Ni<sub>2</sub>AgPb in I4/mmm | DFT-LDA (remark: doubtful: it includes the strain energy of another functional's geometry) | E − E(I4/mmm): 0.21 meV per atom